## ZrCoSi3 in Cmmm
PBEsol results
Debye temperature Θ_D from the average sound velocity: 582.5 K